Computed values

At the ωB97M-V with measured sublimation enthalpies level, the reaction MoO2(acac)2(g) + 2 SiH4(g) → Mo(s) + 2 Hacac(g) + 2 SiO(g) + 3 H2(g) (Hacac: acetylacetone (enol), acac: acetylacetonate) (remark: this method missed its lab check) shows a change in enthalpy on reaction, ΔH, at 298 K of 1.51 eV. At the ωB97M-V with measured sublimation enthalpies level, the reaction Ru(C2H5)Cp(CO)2(g) + 7 NH3(g) → Ru(s) + 7 HCN(g) + 2 CO(g) + 12 H2(g) (remark: this method missed its lab check) shows a change in enthalpy on reaction, ΔH, at 298 K of 13.39 eV. At the ωB97M-V with measured sublimation enthalpies level, the reaction RhCp(CO)2(g) + 5/2 N2H4(g) → Rh(s) + 5 HCN(g) + 2 CO(g) + 5 H2(g) (remark: this method missed its lab check) shows a change in enthalpy on reaction, ΔH, at 298 K of 3.93 eV. According to ωB97M(2) with measured sublimation enthalpies and rev-vdW-DF2's formation energy of the solid, the reaction 2 Al(CH3CH(CH2)CH3)3(g) + RhCp(CO)2(g) → RhAl(s) + AlCp(g) + 6 CH3C(CH2)CH3(g) + 2 CO(g) + 3 H2(g) (remark: the same calculation in ωB97M-V missed its lab check) has a change in enthalpy on reaction, ΔH, at 298 K of 3.58 eV.